Computed values

Al3Te5 (P-1) by r²SCAN => computed min. direct gap 0.99 eV
NiO₂ (Pnma) by Meep, on r2SCAN with the gap of HSE06 => ER of the wire-grid polarizer (WGP) at 365 nm 23.7 dB, wire grid polarizer transmission (365 nm) 64 %